Computed values

Within optPBE-vdW, ZrNiGe (space group P4/nmm) (at a pressure of 5 GPa) is found to have an atomic volume of 15.6 Å³ per atom.
Within HSE06+D3(BJ), Zr2GePTe2 (space group P-4m2) is found to have a mean density of states in a window of roughly ±0.2 eV centred on EF of 0.183 states/eV per atom.
Within DFT (PBEsol), RbKBrI (space group P4/mmm) is found to have an electron band mass of 0.35 m₀.
Within r2SCAN meta-GGA, Mg2Ti4CN (space group P-3m1) (-2% uniaxial strain along [0001]) is found to have a unit cell dimension a of 3.082 Å, a unit-cell edge length c of 14.40 Å, a ρ of 3.730 g/cm3, an avg. NN distance rNN of 2.333 Å, a minimum distance from N to its nearest neighbors of 2.084 Å and a maximum distance from N to its first-shell neighbors of 2.084 Å.